Simulation summary

Q: What does r2SCAN+U give for Ni5FeO4(BO3)2 (Pmc2_1)?
A: The energy above hull (E_hull) is 0.0 meV/atom and the ρ is 5.29 g cm⁻³.

Task: estimate the r2SCAN+U+rVV10 result for Rb2CrCl4 (Cmce).
Answer: heat of formation -1.91 eV/atom

Task: estimate the DFT-HSE06 result for CeNdN2 (R-3m) (remark: 4f moments left out).
Answer: max abs(m) in Ce atomic spheres 0.81 μB

Task: estimate the DFT-r2SCAN result for SmGa6 (P4/nbm).
Answer: cell volume per atom 19.3 Å3/atom